Computed values

According to r²SCAN+rVV10, rock salt Al0.67Sc0.33N with La on 16.7% of the cation sites (stress-free, one quasi-random Al24Sc16La8N48 cell) has an effective coordination number of N of 4.1 and a mean bond length of N of 2.087 Å.
At the r²SCAN+rVV10 level, Lu-doped layered hexagonal Al0.67Sc0.33N (2.08% of cation sites, layers held flat) (zero external stress, random alloy modelled by one Al31Sc16LuN48 SQS) shows an effective coordination number of N of 4.6 and a mean bond length of N of 2.020 Å.
At the r²SCAN+rVV10 level, wurtzite-type Al0.67Sc0.33N with boron substituted on 16.7% of the cation sites ((0001) film, equibiaxial strain -1%, one SQS realization, cell contents Al24Sc16B8N48) shows an effective coordination number of N of 2.8 and a mean bond length of N of 1.777 Å.
According to r²SCAN+rVV10, rock salt-type Ga0.75Sc0.25N:In (12.5% of cations) (zero external stress, random alloy modelled by one Ga30Sc12In6N48 SQS) has an effective coordination number of N of 5.8 and a mean bond length of N of 2.164 Å.
At the r²SCAN+rVV10 level, layered hexagonal (held flat) AlN with Mg on 12.5% of the cation sites and Zr on 12.5% of the cation sites (stress-free, one quasi-random Al36Mg6Zr6N48 cell) shows an effective coordination number of N of 4.5 and a mean bond length of N of 1.985 Å.
At the r²SCAN+rVV10 level, (Mg, V) co-doped layered hexagonal AlN with 4.17% Mg and 2.08% V on the cation sites, layers held flat (zero external stress, random alloy modelled by one Al45Mg2VN48 SQS) shows an effective coordination number of N of 4.7 and a mean bond length of N of 1.948 Å.
According to r²SCAN+rVV10, cubic rocksalt (B1) AlN with zinc and titanium substituting 25% and 25% of the cations, respectively (zero external stress, random alloy modelled by one Al24Zn12Ti12N48 SQS) has an effective coordination number of N of 5.7 and a mean bond length of N of 2.068 Å.
At the r²SCAN+rVV10 level, wz-GaN:Zn,Zr with 4.17% Zn and 4.17% Zr as percentages of all cation sites (zero external stress, random alloy modelled by one Ga44Zn2Zr2N48 SQS) shows an effective coordination number of N of 4.0 and a mean bond length of N of 1.953 Å.
According to r²SCAN+rVV10, rock salt AlN with Zn on 8.33% of the cation sites and V on 4.17% of the cation sites (stress-free, one quasi-random Al42Zn4V2N48 cell) has an effective coordination number of N of 5.8 and a mean bond length of N of 2.026 Å.
According to r²SCAN+rVV10, (Sr, Sn) co-doped layered hexagonal AlN with 4.17% Sr and 4.17% Sn on the cation sites, layers held flat (zero external stress, random alloy modelled by one Al44Sr2Sn2N48 SQS) has an effective coordination number of N of 4.3 and a mean bond length of N of 1.957 Å.
According to r²SCAN+rVV10, wurtzite-type Al0.67Sc0.33N with gallium substituted on 16.7% of the cation sites ((0001) film, equibiaxial strain +3%, one SQS realization, cell contents Al24Sc16Ga8N48) has an effective coordination number of N of 3.8 and a mean bond length of N of 1.979 Å.
According to r²SCAN+rVV10, wz-AlN:Mg,Hf with 16.7% Mg and 16.7% Hf as percentages of all cation sites ((0001) film, equibiaxial strain -1%, one SQS realization, cell contents Al32Mg8Hf8N48) has an effective coordination number of N of 3.8 and a mean bond length of N of 1.932 Å.